First-principles data

Compound	Space group	Case	Theory	Remark	Result
FeCoNi$_2$(11$\bar{2}$0) surface	P$\bar{3}$m1, trigonal	film thickness 6.2 Å	optB88-vdW	-	density of states within about 0.2 eV of the Fermi energy 1.199 states/eV per atom; spin polarization ratio near the Fermi energy -72.69 %; largest atomic spin magnetic moment 3.092 μB
NbNiSn(110) surface	F$\bar{4}$3m, cubic	film thickness 8.4 Å	r2SCAN+rVV10	doubtful	density of states within about 0.2 eV of the Fermi energy 0.449 states/eV per atom
TiVSn$_2$S$_8$	P2/m, monoclinic	atomically thin sheet, layer number N = 1	DFT (r2SCAN)	-	density of states within about 0.2 eV of the Fermi energy 0.135 states/eV per atom; spin polarization ratio near the Fermi energy 90.39 %; largest atomic spin magnetic moment 1.025 μB
Pd8Au2Te	C2/m	(100) surface, 20.6 Å film	hybrid DFT (HSE06)	-	density of states within about 0.2 eV of the Fermi energy 0.424 states/eV per atom
silver(II,III) oxide(010) surface	P2$_1$/c, monoclinic	film thickness 13.8 Å	DFT (r2SCAN)	-	density of states within about 0.2 eV of the Fermi energy 0.532 states/eV per atom
CoAg$_2$Cu(11$\bar{2}$0) surface	R3m, rhombohedral	film thickness 4.1 Å	hybrid DFT (HSE06)	-	density of states within about 0.2 eV of the Fermi energy 0.258 states/eV per atom; spin polarization ratio near the Fermi energy 5.07 %; largest atomic spin magnetic moment 2.199 μB
Sr$_8$Ag(100) surface	I4/mmm, tetragonal	film thickness 20.5 Å	DFT (r2SCAN)	-	density of states within about 0.2 eV of the Fermi energy 1.231 states/eV per atom
Ti$_2$NiAu(110) surface	P4mm, tetragonal	film thickness 8.9 Å	DFT-PBEsol	-	density of states within about 0.2 eV of the Fermi energy 0.796 states/eV per atom
MoCu4	I4/mmm	(110) surface, 3.6 Å film	DFT-PBEsol	-	density of states within about 0.2 eV of the Fermi energy 0.376 states/eV per atom
TaNb4Se2S2	C2/m	-	DFT-PBEsol	-	density of states within about 0.2 eV of the Fermi energy 0.498 states/eV per atom; Voigt–Reuss–Hill shear modulus 66.90 GPa; polycrystalline Young's modulus (Hill) 172.6 GPa; ν$_H$ 0.290; aggregate compressional wave velocity V$_P$ 5.264 km s⁻¹; transverse sound velocity v$_t$ of the polycrystalline aggregate 2.862 km s⁻¹
MgYNi$_2$Si$_2$(11$\bar{2}$0) surface	P$\bar{3}$m1, trigonal	film thickness 6.0 Å	MGGAC	-	density of states within about 0.2 eV of the Fermi energy 0.578 states/eV per atom
Sr$_2$Mg$_6$Zn$_3$(10$\bar{1}$0) surface	P$\bar{6}$2m, hexagonal	film thickness 22.1 Å	WC	doubtful	density of states within about 0.2 eV of the Fermi energy 0.597 states/eV per atom
YSc$_4$(110) surface	I4/mmm, tetragonal	film thickness 7.0 Å	DFT (LDA)	-	density of states within about 0.2 eV of the Fermi energy 2.726 states/eV per atom
InGeTe$_3$(010) surface	P2$_1$/m, monoclinic	film thickness 8.5 Å	r2SCAN+D3(BJ)+SOC	-	density of states within about 0.2 eV of the Fermi energy 0.354 states/eV per atom
Pt2Al3	-	(11-20) film, about 8 Å thick, with Ge for the outermost Al	hybrid DFT (HSE06)	-	density of states within about 0.2 eV of the Fermi energy 0.239 states/eV per atom
Y2RhAl4Ge2	I4/mmm	-	HISS	-	density of states within about 0.2 eV of the Fermi energy 0.190 states/eV per atom
Au$_2$Ag(001) surface	I4/mmm, tetragonal	film thickness 6.1 Å	PBEsol+D3	-	density of states within about 0.2 eV of the Fermi energy 0.325 states/eV per atom
Ti$_3$Te	-	(111)-oriented film, approximately 7 Å thick, with Sn on the outermost Ti sites	HSEsol+SOC	-	density of states within about 0.2 eV of the Fermi energy 0.569 states/eV per atom
Sc$_2$Pd$_2$Ga(100) surface	Immm, orthorhombic	film thickness 8.5 Å	AM05	-	density of states within about 0.2 eV of the Fermi energy 0.767 states/eV per atom
C14 Laves phase GdOs$_2$(10$\bar{1}$0) surface	-	film thickness 13.7 Å	DFT (r2SCAN)	-	density of states within about 0.2 eV of the Fermi energy 0.877 states/eV per atom; spin polarization ratio near the Fermi energy 16.64 %; largest atomic spin magnetic moment 7.248 μB
Ta$_5$RhPt$_4$(101) surface	P4/mmm, tetragonal	film thickness 5.5 Å	DFT (r2SCAN)	-	density of states within about 0.2 eV of the Fermi energy 0.721 states/eV per atom
L12 TaRh3	Pm-3m	(111) surface, 11.1 Å film	DFT (r2SCAN)	-	density of states within about 0.2 eV of the Fermi energy 0.792 states/eV per atom
PdSn	P63/mmc	-	HISS	-	density of states within about 0.2 eV of the Fermi energy 0.383 states/eV per atom; Fermi-surface average of v$_F$ 10.12 10⁵ m/s
TiW2Mn	F-43m	(110) surface, 6.5 Å film	BLYP	-	density of states within about 0.2 eV of the Fermi energy 1.165 states/eV per atom; spin polarization ratio near the Fermi energy -3.58 %; largest atomic spin magnetic moment 2.137 μB
MgNi$_2$Si$_2$(100) surface	I4/mmm, tetragonal	film thickness 11.4 Å	DFT (r2SCAN)	-	density of states within about 0.2 eV of the Fermi energy 0.436 states/eV per atom
Mg2Eu	P63/mmc	(10-10) surface, 5.4 Å film	hybrid DFT (HSE06)	-	density of states within about 0.2 eV of the Fermi energy 0.725 states/eV per atom; spin polarization ratio near the Fermi energy 5.97 %; largest atomic spin magnetic moment 7.121 μB
TiNb$_3$C$_3$	R3m, rhombohedral	-	hybrid DFT (HSE06)	-	density of states within about 0.2 eV of the Fermi energy 0.479 states/eV per atom
ZrTi$_2$Mn	P4/mmm, tetragonal	-	DFT (LDA)	-	density of states within about 0.2 eV of the Fermi energy 1.249 states/eV per atom; Fermi-surface average of v$_F$ 2.262 10⁵ m/s
Zr4Ag	I4/mmm	-	DFT-PBEsol	-	density of states within about 0.2 eV of the Fermi energy 0.856 states/eV per atom
HfTi$_2$C$_2$	R$\bar{3}$m, rhombohedral	-	DFT (r2SCAN)	-	density of states within about 0.2 eV of the Fermi energy 0.564 states/eV per atom
Au$_2$Ni$_3$Sn$_2$(10$\bar{1}$1) surface	R$\bar{3}$m, rhombohedral	film thickness 11.0 Å	DFT-PBEsol	-	density of states within about 0.2 eV of the Fermi energy 0.609 states/eV per atom
Ti$_4$NbN$_4$(100) surface	I4/m, tetragonal	film thickness 6.7 Å	DFT-PBEsol	-	density of states within about 0.2 eV of the Fermi energy 0.684 states/eV per atom